Calculated properties

| compound | space group | system | theory | result |
|---|---|---|---|---|
| Ti4Ir5Ga | P4/mmm | 193Ir Mössbauer spectrum | r²SCAN | ⟨δ⟩ relative to Ir metal 0.92 mm/s |
| BaFe(SeO₄)₂ | P-1, triclinic | - | r2SCAN+U shifted to the HSE06 gap | static refractive index n(0) 1.83; high-frequency dielectric constant 3.34; refractive index at 589 nm 1.86; long-wavelength birefringence 0.057; Δn at 589 nm 0.064; V_d 37 |
| NaHoSe₂ | R-3m, rhombohedral | - | r2SCAN+rVV10 | B_0 46 GPa |
| Ni₂InSe₃ | P-3m1, trigonal | - | r²SCAN | d(log moment)/d(log volume) 0.40; incompressibility K 62.8 GPa |